CdAlSbTe (Cc) by HSEsol → formation energy -0.4 eV per atom
intermetallic Y₄Co₃Ga₁₆ (P4/mmm) by DFT (r2SCAN) → formation energy -0.5 eV per atom
copper arsenide Cu₈As (I4/mmm) by r²SCAN+rVV10, from the optical spectrum → plasma energy of the free electrons 6.33 eV
lithium scandium oxide LiSc₃O₄ (Pm-3m) by DFT (r2SCAN) → net magnetic moment 0.0 μB per atom
scandium gallium telluride Sc₇Ga₂Te₂ (C2/m) by r²SCAN+rVV10 → shear modulus 41 GPa, Young's modulus 103 GPa
Cu₃AsSe₂S₂ (C2) by DFT (r2SCAN) (remark: only rough, in a semimetal) → ratio of the second-greatest to the greatest of the three principal plasma energies 0.98
Cd₃(PO₄)₂ (P2₁/c) by hybrid DFT (HSE06) → calculated least direct gap 4.31 eV
intermetallic NbMo₄ (C2/m) by DFT (r2SCAN) → root-mean-square Fermi velocity 8.58 10⁵ m/s, plasma frequency along a 7.65 eV, plasma frequency along b 7.55 eV, plasma frequency along c 7.79 eV
HoHfB4 (P6/mmm) by DFT (r2SCAN) → density 9.92 g/cm³, energy above competing phases -17 meV/atom, states at Fermi level 0.20 per eV per atom
bcc SF6 (Im-3m), (211) surface by r²SCAN+rVV10 → surface energy 0.0 J/m²
aluminum zirconium selenide AlZr₄Se₈ (F-43m) by DFT (r2SCAN) → formation energy -1.4 eV per atom
chromium oxide CrO₂ (Pnma), temperature: 300 by Boltzmann equation in the hybrid HSE06 (remark: without scattering by spins) → mean lattice thermal conductivity at 300 K by the Boltzmann equation in HSE06 24.47 W/(m K), lattice thermal conductivity in its worst direction at 300 K by the Boltzmann equation in HSE06 15.04 W/(m K), ratio of the best direction's lattice thermal conductivity to the worst's at 300 K by the Boltzmann equation in HSE06 2.69
intermetallic La₅Au₂ (C2/c) by DFT (r2SCAN) → plasma energy in r2SCAN 1.90 eV, resistivity at 300 K of a square wire 8 nm wide in r2SCAN 264.7 μΩ cm, phonon-limited resistivity at 77 K by Ziman's formula in r2SCAN 61.24 μΩ cm, Drude lifetime of the electrons at 300 K in r2SCAN 5.2 fs, rise of the phonon-limited resistivity with temperature at 300 K in r2SCAN 0.338 % per K, ratio of the highest to the lowest resistivity by direction in r2SCAN 1.23
potassium aluminum telluride KAlTe₂ (I4/mcm), (100) surface plane by DFT (r2SCAN) → surface energy 0.2 J/m²
InGeTe₃ (R-3), temperature: 900, bands: hse06, carriers: electrons, doping: 19 by AMSET without the carriers' screening of phonons (r²SCAN's bands fitted to HSE06's, with spin-orbit coupling) → share of polar phonons in the pure crystal's scattering of electrons at 900 K 86 %, rate at which polar phonons scatter electrons in the pure crystal at 900 K 133.0 per ps, Seebeck coefficient with 10¹⁹ electrons per cm³ at 900 K by AMSET -428 μV/K
beta-KSiH₃ (Pnma) by AMSET without the carriers' screening of phonons (r²SCAN's bands fitted to HSE06's, with spin-orbit coupling) → share of polar phonons in the pure crystal's scattering of electrons at 600 K 97 %, ratio of the best axis's peak power factor with electrons at 600 K by AMSET to the worst axis's at that doping 1.7, peak power factor with electrons at 600 K by AMSET along the best axis 5.9 μW/(cm K²), conductivity with 10¹⁹ electrons per cm³ at 600 K by AMSET 5 S/cm, mobility with 10¹⁹ electrons per cm³ at 600 K by AMSET 3 cm²/(V s)
intermetallic KAu₃In₄ (P4/mmm) by Eliashberg theory (on r²SCAN's linear response, with PBEsol's spin-orbit correction) → Sommerfeld coefficient γ in r2SCAN, with any correction for spin-orbit coupling 11.74 mJ/(mol K²), superconducting temperature by anisotropic Eliashberg theory in r2SCAN, with any correction for spin-orbit coupling 0.6 K, electron-phonon coupling λ 0.54, superconducting temperature by isotropic Eliashberg theory 0.6 K, London penetration depth without defects in r2SCAN, with any correction for spin-orbit coupling 47 nm, coherence length without defects in r2SCAN, with any correction for spin-orbit coupling 1133 nm
LaHBr₂ (P6₃/mmc) by r²SCAN+rVV10 → volume 25 Å³ per atom
Mg2Sn3O8 (P63mc) by DFT (r2SCAN) → Debye mean of the sound speeds 3.65 km/s, highest sound speed in any direction 7.29 km/s, lowest sound speed in any direction 2.82 km/s, acoustic impedance of a polycrystal 34.8 MRayl, least lattice thermal conductivity at 300 K by Cahill's model 1.15 W/(m K)
RbMoSbO₆ (Ima2) by DD-RSH-CAM with spin-orbit coupling → calculated band gap 5.4 eV
lithium terbium oxide LiTbO₂ (Pnma) by DFT (r2SCAN) (remark: 4f levels left out) → calculated band gap 5.2 eV
intermetallic Th₅Rh₂ (C2/c), (201) surface plane by DFT (r2SCAN) → work function 3.2 eV
yttrium gold antimonide Y₃Au₃Sb₄ (I-43d) by r²SCAN+rVV10 with the gap of HSE06, with independent particles → film's extinction coefficient k at 365 nm 3.25, film's refractive index n at 365 nm 3.05
BaCdSbF (P4/nmm), temperature: 300, mass of: Sb, mass: 31.0 by Boltzmann equation in r²SCAN, with Sb's mass set to 31 → share of the lattice thermal conductivity that is tunnelling between modes at 300 K by the Boltzmann equation in r2SCAN, with one element's mass changed 4.62 %, share of the heat-carrying phonons' scattering that is by four-phonon collisions at 300 K by the Boltzmann equation in r2SCAN, with one element's mass changed 12.9 %, free path beyond which half of the heat is carried at 300 K by the Boltzmann equation in r2SCAN, with one element's mass changed 26.1 nm, lattice thermal conductivity along a at 300 K by the Boltzmann equation in r2SCAN, with one element's mass changed 3.32 W/(m K), lattice thermal conductivity along b at 300 K by the Boltzmann equation in r2SCAN, with one element's mass changed 3.32 W/(m K), lattice thermal conductivity along c at 300 K by the Boltzmann equation in r2SCAN, with one element's mass changed 2.19 W/(m K)